DFT results

Formula, Space group, System, Theory, Remark, Result
monoclinic As₂Se₃, No. 14, "substitutional vanadium impurity at the As site, on the 4e site with 3 Se neighbours at a mean 2.42 Å", r2SCAN+rVV10 with HSE06 band edges, such peaks were too low in GaN; this method missed its lab check on levels, emission peak energy for radiative hole capture in charge state -1 1.12 eV
HfZrO₄, No. 65, substitutional Pd impurity at the Zr site, r2SCAN with HSE06 band edges, a charge may not be stable; such peaks were too low in GaN, PL band maximum ħω_max for radiative capture of a CBM electron in charge state -1 1.46 eV